Simulation summary

α-WO3 (100) surface (#130), film thickness 5.3 Å by PBE -> electron affinity (EA) 5.70 eV; vs expt.: WO3 (P21/c): electron affinity = 6.4 eV